- Pb2MnNSb [P4/mmm, tetragonal], lattice parameters set to Pb2CaNSb values: DFT (r2SCAN) average nearest-neighbor distance 2.673 Å, ⟨dNN⟩ (Mn site, 2-fold coordination) 2.387 Å
- Sr3In2SnGe [Imm2], on the lattice of Sr3Al2SnGe: DFT (r2SCAN) average nearest-neighbor distance 2.964 Å, ⟨dNN⟩ (In site, 3-fold coordination) 2.698 Å
- FeSn5 [I4/mcm, tetragonal]: DFT (r2SCAN) average nearest-neighbor distance 2.924 Å, lattice constant a 7.210 Å, unit cell dimension c 11.21 Å, avg. 1NN shell distance (Sn site) 3.116 Å
- Sr4Ca2SnGeSe8 [C2/m, monoclinic], shear strain of +2.4% between the [001] and [010] directions: DFT (r2SCAN) average nearest-neighbor distance 2.987 Å, distance from tin to the closest atom in its first coordination shell 2.993 Å, first-shell Sn bond distance (max.) 3.065 Å
- B7NP6 [I-4m2, tetragonal], +3% biaxial strain parallel to (001), zero out-of-plane strain: DFT (r2SCAN) average nearest-neighbor distance 1.943 Å, distance from boron to the closest atom in its first coordination shell 1.830 Å, first-shell B bond distance (max.) 1.977 Å
- SrLa2SnO6 [R-3, rhombohedral], lattice parameters set to CaLa2SnO6 values: hybrid DFT (HSE06) average nearest-neighbor distance 2.125 Å, ⟨dNN⟩ (Sr site, 6-fold coordination) 2.377 Å
- Ni3InSnS2 [R-3m], +1.5% biaxial strain in the (0001) plane, other dimensions held: DFT (r2SCAN) average nearest-neighbor distance 2.330 Å, distance from indium to the closest atom in its first coordination shell 2.728 Å, first-shell In bond distance (max.) 2.728 Å
- AgBi2Sb [P2/m, monoclinic], lattice parameters set to AgSn2Sb values: DFT (PBEsol) average nearest-neighbor distance 2.926 Å, ⟨dNN⟩ (Bi site, 6-fold coordination) 2.943 Å